When the etch step CH3Cl(g) → CH3 (on 3 Ta) + Cl (on 3 Ta) (CH3Cl breaking its C-Cl bond) on bare θ-TaN(0001), Ta-terminated (cell area 0.89 nm²) is calculated with r²SCAN+rVV10 (remark: the surface is metastable, as it has a lower form), the r(Cl-C) at the TS, bond broken is 2.16 angstrom and the lower bound on the magnitude of the transition-state imaginary frequency is 137 cm^-1.
We ran r²SCAN+rVV10 on the etch step CH3Cl(g) → CH3 (on 1 O) + Cl (on 1 Ti), with the surface's Ti-O parted (CH3Cl breaking its C-Cl bond) on clean (001) surface of anatase TiO₂ (cell area 1.28 nm²) (remark: the surface is metastable, as it has a lower form) and found that its r(Cl-C) at the TS, bond broken is 2.22 angstrom and its lower bound on the magnitude of the transition-state imaginary frequency is 491 cm^-1.